{"compound": "Sn2S3(101) [Pnma] on top of SiGe(110) [F-43m]", "method": "r²SCAN+rVV10", "work of separation W_sep [J/m2]": 0.49, "minimum interfacial distance [Å]": 2.36, "interface dipole barrier [eV]": -0.80}
{"compound": "La_Si at the abrupt SiO2/Si(001) interface", "system": "impurity sheet density 1.69×10¹⁴ cm⁻²", "method": "DFT-HSE06", "remark": "a lone dopant may differ; an idealized interface; this method failed its lab check", "interface segregation energy E_seg with respect to bulk Si [eV]": -2.24}
{"compound": "Sn in place of Si at the interface of TiN(001) on Si(001)", "system": "1.35×10¹⁴ per cm²", "method": "DFT-HSE06", "remark": "an idealized interface; the same calculation in r2SCAN failed its lab check", "energy difference ΔE for Si-site substitution in bulk-like Si, measured from the main interface site [eV]": 0.45, "ΔE (substituting for Si in Si atomic layer 3, relative to the main interface site) [eV]": 0.08, "energy on the substitutional site in the first atomic layer of Si relative to the main interface site [eV]": 0.00}
{"compound": "Fd-3m SrPd2(110) on F-43m SiGe(110)", "method": "r²SCAN+rVV10 with HSE06 band edges", "remark": "this method failed a lab check: a barrier's change between two metals on one substrate", "barrier height ΦBn [eV]": 0.76, "barrier height ΦBp [eV]": 0.24}